Crystal	Symmetry	System	Theory	Remark	Result
(100) Rh4WMg3 surface	No. 139	6.5 Å thin film	DFT-PBEsol	-	electronic DOS in a window of about ±0.2 eV centered on the Fermi energy 0.593 states/eV per atom
LaSb	-	(110) film, about 15 Å thick, with Lu for the outermost La	DFT-r2SCAN	-	electronic DOS in a window of about ±0.2 eV centered on the Fermi energy 0.471 states/eV per atom
InZr3	-	slab cut parallel to the (0001) plane, about 10 Å thick, with tin in place of the outermost indium	DFT (LDA)	-	electronic DOS in a window of about ±0.2 eV centered on the Fermi energy 1.284 states/eV per atom
(110) CuNiYLa surface	No. 38	8.5 Å thin film	DFT (LDA)	-	electronic DOS in a window of about ±0.2 eV centered on the Fermi energy 1.054 states/eV per atom
(100) Al6Au2Pd surface	No. 71	8.5 Å thin film	r2SCAN+SOC	-	electronic DOS in a window of about ±0.2 eV centered on the Fermi energy 0.421 states/eV per atom
(101) L10 CuAu surface	No. 123	15.5 Å thin film	DFT-r2SCAN	doubtful	electronic DOS in a window of about ±0.2 eV centered on the Fermi energy 0.286 states/eV per atom
GaNi4Zr2Sb	No. 164	-	mTASK	-	electronic DOS in a window of about ±0.2 eV centered on the Fermi energy 0.468 states/eV per atom
RhBi2	P-1	(010) surface, 12.8 Å film	DFT-PBEsol	-	electronic DOS in a window of about ±0.2 eV centered on the Fermi energy 0.509 states/eV per atom
(100) Ti3B4 surface	No. 71	7.6 Å thin film	MS-PBEl	-	electronic DOS in a window of about ±0.2 eV centered on the Fermi energy 0.435 states/eV per atom
Al3GaLa	No. 107	-	WC	-	electronic DOS in a window of about ±0.2 eV centered on the Fermi energy 0.507 states/eV per atom
(010) Ga2CuSc2 surface	No. 12	6.2 Å thin film	DFT-PBEsol	-	electronic DOS in a window of about ±0.2 eV centered on the Fermi energy 1.102 states/eV per atom
(110) Sc3Se2S2 surface	No. 12	7.0 Å thin film	DFT-PBEsol	-	electronic DOS in a window of about ±0.2 eV centered on the Fermi energy 0.331 states/eV per atom
IrPtNi3Al5	P4mm	-	DFT-PBEsol	-	electronic DOS in a window of about ±0.2 eV centered on the Fermi energy 0.341 states/eV per atom; polycrystalline shear modulus in the Voigt-Reuss-Hill approximation 76.85 GPa; isotropic Young's modulus in the Voigt–Reuss–Hill (VRH) scheme 203.5 GPa; C11 265.6 GPa; C12 141.0 GPa; C13 173.2 GPa
Sc3BC3	-	slab cut parallel to the (110) plane, thickness ≈ 12 Å, indices referred to the ordered cell, Hf substituted for the outermost Sc	DFT-PBEsol	-	electronic DOS in a window of about ±0.2 eV centered on the Fermi energy 0.282 states/eV per atom
SnRh	No. 194	-	MS-B86bl	-	electronic DOS in a window of about ±0.2 eV centered on the Fermi energy 0.377 states/eV per atom; average electron speed at the Fermi level 7.986 10⁵ m/s
(010) MoUC2 surface	No. 62	7.9 Å thin film	SCAN+rVV10	-	electronic DOS in a window of about ±0.2 eV centered on the Fermi energy 1.323 states/eV per atom
AlPd2Y2	No. 127	-	DFT-HSE06	-	electronic DOS in a window of about ±0.2 eV centered on the Fermi energy 0.430 states/eV per atom
L12 Al3Zr	-	-	TASK	-	electronic DOS in a window of about ±0.2 eV centered on the Fermi energy 0.402 states/eV per atom; average electron speed at the Fermi level 7.793 10⁵ m/s
(100) Mn2GdSi2 surface	No. 139	3.9 Å thin film	HSE03	-	electronic DOS in a window of about ±0.2 eV centered on the Fermi energy 0.518 states/eV per atom; spin polarization near the Fermi level 33.02 %; highest spin moment of any atom 7.166 Bohr magnetons
Ga2Zn3Ag2	No. 12	-	r2SCAN+SOC	-	electronic DOS in a window of about ±0.2 eV centered on the Fermi energy 0.276 states/eV per atom
(100) PdTa8 surface	No. 139	4.8 Å thin film	DFT-PBEsol	doubtful	electronic DOS in a window of about ±0.2 eV centered on the Fermi energy 0.939 states/eV per atom
(11-20) NiZr2P2 surface	No. 194	3.7 Å thin film	r2SCAN+rVV10	-	electronic DOS in a window of about ±0.2 eV centered on the Fermi energy 0.794 states/eV per atom
(100) VNb4Ge3 surface	No. 140	10.0 Å thin film	DFT-HSE06	-	electronic DOS in a window of about ±0.2 eV centered on the Fermi energy 0.574 states/eV per atom
(110) GaZnFe4 surface	No. 12	14.0 Å thin film	DFT-HSE06	-	electronic DOS in a window of about ±0.2 eV centered on the Fermi energy 0.287 states/eV per atom
(11-20) WNb3CN3 surface	No. 156	5.9 Å thin film	DFT-PBEsol	-	electronic DOS in a window of about ±0.2 eV centered on the Fermi energy 0.633 states/eV per atom
(101) PdRuTi4 surface	No. 123	5.8 Å thin film	MVS	-	electronic DOS in a window of about ±0.2 eV centered on the Fermi energy 1.026 states/eV per atom
TaNiCu	P-6m2	-	DFT-r2SCAN	-	electronic DOS in a window of about ±0.2 eV centered on the Fermi energy 0.668 states/eV per atom; average electron speed at the Fermi level 4.602 10⁵ m/s
(100) PtVB surface	No. 63	9.3 Å thin film	DFT-HSE06	-	electronic DOS in a window of about ±0.2 eV centered on the Fermi energy 0.461 states/eV per atom
(110) InZnPt surface	No. 216	6.5 Å thin film	TM	-	electronic DOS in a window of about ±0.2 eV centered on the Fermi energy 0.495 states/eV per atom
(001) Co4MnGe6 surface	No. 121	12.8 Å thin film	HISS	-	electronic DOS in a window of about ±0.2 eV centered on the Fermi energy 0.199 states/eV per atom; spin polarization near the Fermi level 25.26 %; highest spin moment of any atom 4.586 Bohr magnetons
(110) TaTi2Sb surface	No. 123	7.3 Å thin film	DFT-PBEsol	-	electronic DOS in a window of about ±0.2 eV centered on the Fermi energy 1.196 states/eV per atom
(100) InPdZr6 surface	No. 139	4.4 Å thin film	DFT-r2SCAN	-	electronic DOS in a window of about ±0.2 eV centered on the Fermi energy 1.024 states/eV per atom